DFT results

crystal  space group  system  theory  remark  density of states within about 0.4 eV of the Fermi level [states/eV per atom]
In2AlN2P  P3m1  Se substituting for P (next to 3 Al and 1 In), 1 in 6  AM05  -  0.090
ordered TaAs₀.₅P₀.₅  No. 44  neutral vacant tantalum site (VTa) (next to 4 As and 2 P), periodic cell with 36 atoms  SCAN  -  0.335
PdS2  Pbca  neutral Pd vacancy, 24-atom cell  LDA  doubtful: the average over energy may be far from the value at the Fermi level itself, and can even change the other way  0.267
Li₂MgBi  No. 123  indium incorporated on the bismuth sublattice (InBi), substituted fraction x = 1/8  PBE  doubtful  0.309
CuS2  Pa-3  Se substituting for S, 1 in 16  PBE  -  0.497
Pd₂InSb  No. 123  aluminum incorporated on the antimony sublattice (AlSb), dopant: Al, 25%  rSCAN  -  0.317
BaAg₂As₂  No. 139  neutral vacant barium site (VBa), periodic cell with 25 atoms  PBE  -  0.283
epsilon-Ni₃N  -  -  r2SCAN  -  0.645